Calculations on the reaction O-H* + Mo(cht)(CO)3 → O-Mo(CO)3(cht·H)* (Mo(cht)(CO)3 = tricarbonyl(cycloheptatriene)molybdenum) on methylated a-SiO2 (SiOCH model) with 2.8 Si-CH3 and 1.4 OH per nm² (in-plane cell area 1.45 nm², pressure of the gas 10 Pa) with transition-state theory on ωB97M-V//r²SCAN+rVV10 (remark: r2SCAN+rVV10 missed its lab check on sticking probabilities; a lower path may exist; a structure isn't fully relaxed; one patch of a glass that a learned potential made; the slab may have a lower form) yield an Arrhenius activation energy at 250 °C, relative to the adsorbed state of 1.01 eV, a base-10 logarithm of the unimolecular rate constant from the adsorbed state in s⁻¹ at 250 °C of 2.2, a log10(k_−1/s⁻¹) for the reverse step at 250 °C of 3.3 and a log10 of the forward rate per site in s⁻¹ at 250 °C, ignoring the reverse reaction of -5.1.